{"compound": "thermal ALD of Ru on Ru(0001) using RuCl₄ and NH₃", "system": "doses: 10 Pa for 2 s then 100 Pa for 10 s, with 5 s purges", "method": "a mean-field microkinetic model on rev-vdW-DF2 (worse than guessing on published processes)", "remark": "this model missed its lab check; no growth of Ru; that may be false, as this functional puts deposition too far uphill", "net Ru growth per cycle (100 °C) [atoms/nm²]": 0.00, "net Ru growth per cycle (200 °C) [atoms/nm²]": 0.13}